Calculated properties

TlZnCrCl6 (space group P312, No. 149) / hybrid DFT (HSE06) / calculated E_gap: 3.4 eV
K2CeCu2Se4 (space group C2/m, No. 12) / hybrid DFT (HSE06) / calculated E_gap: 1.1 eV